Simulation summary

Within RPBE, a regular Si-O bond near the interface of HfO2/nitrided SiO2 on Si(001) (1.4 Å into the amorphous SiO2 from interface 2, the first interface of SiO2 with HfO2, total charge 0, reaction: among the atoms of Si-O + a free H atom, a step that breaks Hf-O and Hf-O and forms Hf-O, Hf-O, Hf-O and O-H) (remark: one path at one site in one model; may include a change elsewhere in the stack; not checked against measurements) is found to have an E_IS relative to neutral site + free H atom of 0.17 eV.